| compound | symmetry | case | functional | remark | result |
|---|---|---|---|---|---|
| ZrSeTe | R3m, rhombohedral | in the MoSeTe lattice | r2SCAN | - | density of states within about 0.2 eV of the Fermi level 0.820 states/eV per atom; mean Fermi velocity 3.382 10⁵ m/s |
| VWS4 | Cm | - | optB88-vdW | - | density of states within about 0.2 eV of the Fermi level 0.484 states/eV per atom |
| Mn2NCl | P3m1 | -1.2% biaxial strain in the (0001) plane | LDA | - | density of states within about 0.2 eV of the Fermi level 0.649 states/eV per atom; mean Fermi velocity 1.920 10⁵ m/s; spin polarisation near the Fermi level 33.96 %; largest spin moment on one atom 3.452 μB |
| MoCr2Sn6 | C222 | - | PBE | not the ground state | density of states within about 0.2 eV of the Fermi level 0.737 states/eV per atom; spin polarisation near the Fermi level 28.20 %; largest spin moment on one atom 2.941 μB |
| Hf3C2 | P63/mmc | - | vdW-DF-C09 | - | density of states within about 0.2 eV of the Fermi level 0.255 states/eV per atom |
| Ti$_{3}$PtGe$_{4}$ | Pm, monoclinic | - | WC | - | density of states within about 0.2 eV of the Fermi level 0.509 states/eV per atom |
| Cu2NiSn | Pm | +4.5% shear strain between [001] and [010] | LDA | - | density of states within about 0.2 eV of the Fermi level 0.429 states/eV per atom; energy relative to the unstrained cell 4.365 meV/atom; shear stress 2.429 GPa |
| Ga$_{6}$BSi$_{2}$ | P-62m, hexagonal | - | rSCAN | doubtful | density of states within about 0.2 eV of the Fermi level 0.336 states/eV per atom |
| β-LiAl | Fd-3m | +1% biaxial strain in the (111) plane | PBE | - | density of states within about 0.2 eV of the Fermi level 0.180 states/eV per atom; mean Fermi velocity 5.568 10⁵ m/s; energy relative to the unstrained cell 1.244 meV/atom; mean in-plane stress, positive in tension 1.245 GPa |
| LiAg$_{2}$H$_{6}$ | P321, trigonal | - | LDA | - | density of states within about 0.2 eV of the Fermi level 0.110 states/eV per atom |
| CsLaTiNbO6 | F-43m | - | LDA (VWN) | - | density of states within about 0.2 eV of the Fermi level 0.224 states/eV per atom |
| ThAl | Cmcm, orthorhombic | +1.2% [100] uniaxial strain | r2SCAN | - | density of states within about 0.2 eV of the Fermi level 0.931 states/eV per atom; mean Fermi velocity 3.683 10⁵ m/s; energy relative to the unstrained cell 0.704 meV/atom; uniaxial stress, positive in tension 0.888 GPa |
| ZrTa3Si4 | Pm | at 2 GPa | r2SCAN | - | density of states within about 0.2 eV of the Fermi level 0.467 states/eV per atom |
| NiPS3 | - | sheet, +4.5% biaxial strain in its plane | r2SCAN | doubtful | density of states within about 0.2 eV of the Fermi level 0.711 states/eV per atom; energy relative to the unstrained cell 42.39 meV/atom; mean in-plane stress, positive in tension 4.705 N/m |
| SnSiGe2 | P63mc | +1.6% biaxial strain in the (0001) plane | PBEsol | - | density of states within about 0.2 eV of the Fermi level 0.042 states/eV per atom; energy relative to the unstrained cell 5.497 meV/atom; mean in-plane stress, positive in tension 2.249 GPa |
| CoCuSi2 | Pmc21 | - | r2SCAN | - | density of states within about 0.2 eV of the Fermi level 0.276 states/eV per atom |
| Sr$_{2}$ZrNbO$_{6}$ | P4/mmm, tetragonal | P = 12 GPa | r2SCAN | - | density of states within about 0.2 eV of the Fermi level 0.200 states/eV per atom |
| Re2SSeTe2 | P3m1 | - | LDA | - | density of states within about 0.2 eV of the Fermi level 0.768 states/eV per atom |
| BaFe2HfO6 | P4/mmm | - | BLYP | - | density of states within about 0.2 eV of the Fermi level 0.650 states/eV per atom; spin polarisation near the Fermi level -68.05 %; largest spin moment on one atom 2.314 μB |
| VFe$_{3}$N | P4/mmm, tetragonal | (110) biaxial strain, ε$_{∥}$ = -1.5%, ε$_{⊥}$ = 0 | r2SCAN | doubtful | density of states within about 0.2 eV of the Fermi level 0.912 states/eV per atom; spin polarisation near the Fermi level -51.83 %; largest spin moment on one atom 2.719 μB |
| PtSeTe | P3m1 | - | optB88-vdW | - | density of states within about 0.2 eV of the Fermi level 0.318 states/eV per atom; mean Fermi velocity 4.736 10⁵ m/s |
| In$_{2}$GaSeS$_{3}$ | P3m1, trigonal | P = 4.5 GPa | PBE+D3 | - | density of states within about 0.2 eV of the Fermi level 0.443 states/eV per atom |
| cubic lanthanum titanium trioxide | - | - | r2SCAN | - | density of states within about 0.2 eV of the Fermi level 0.407 states/eV per atom |
| ZrMoSe$_{3}$Te | P3m1, trigonal | biaxially strained by -1.6% in the (0001) plane | rev-vdW-DF2 | - | density of states within about 0.2 eV of the Fermi level 0.614 states/eV per atom; energy relative to the unstrained cell 4.542 meV/atom; mean in-plane stress, positive in tension -1.803 GPa |